{"compound": "ZnBeGe2N4", "space_group": "I-4", "method": "B3LYP", "energy of formation [eV/atom]": -0.37}
{"compound": "TaReO6", "space_group": "No. 4", "method": "r2SCAN", "density [g/cm³]": 7.14, "energy above competing phases [meV/atom]": 6, "cohesive energy [eV/atom]": 6.34}
{"compound": "Ag6Ta5TeF36", "space_group": "No. 6", "method": "r2SCAN", "volume [Å³/atom]": 14.7}
{"compound": "CsBi2CuSe4 (110)", "space_group": "No. 36", "method": "r2SCAN+rVV10", "remark": "perhaps lowered by a distortion", "surface energy [J/m2]": 0.38}
{"compound": "TlGaO2", "space_group": "Ima2", "method": "r2SCAN", "density [g/cm³]": 8.09, "energy above competing phases [meV/atom]": -17, "cohesive energy [eV/atom]": 4.22}
{"compound": "CuHgBe2InTe5", "space_group": "No. 5", "system": "H at an interstitial site", "method": "the study of a defect (r2SCAN, against HSE06's band edges)", "defect's formation energy in mid-gap, under the growth that favours it [eV]": 1.46}
{"compound": "Ni5Pt3O12", "space_group": "No. 148", "method": "r2SCAN", "shear modulus [GPa]": 85, "Young's modulus [GPa]": 224}
{"compound": "SmRh2Ge2 (112)", "space_group": "No. 129", "method": "r2SCAN", "surface energy [J/m2]": 1.31}
{"compound": "FeIrAl2", "space_group": "Fm-3m", "method": "r2SCAN", "energy of formation [eV/atom]": -0.64}
{"compound": "Ca2CrN3", "space_group": "No. 2", "method": "r2SCAN", "bulk modulus [GPa]": 110}
{"compound": "CrB-type HfAl (010)", "system": "slab: large", "method": "r2SCAN", "adsorption energy of F by r2SCAN [eV]": -1.57}
{"compound": "LaNiRhGa2", "space_group": "P4/nmm", "system": "(112) surface", "method": "r2SCAN", "adsorption energy of whole CH4 in r2SCAN [eV]": -0.23}
{"compound": "CoAl6 (221)", "space_group": "No. 63", "system": "ISPIN = 1", "method": "r2SCAN", "surface energy [J/m2]": 1.04}
{"compound": "LaWN3", "space_group": "No. 15", "method": "HSE06", "energy of formation [eV/atom]": -1.01}
{"compound": "Rb3Ta2As4O12I", "space_group": "No. 148", "method": "r2SCAN", "energy of formation [eV/atom]": -2.01}
{"compound": "W6GeSi", "space_group": "No. 51", "method": "r2SCAN", "energy of formation [eV/atom]": -0.02}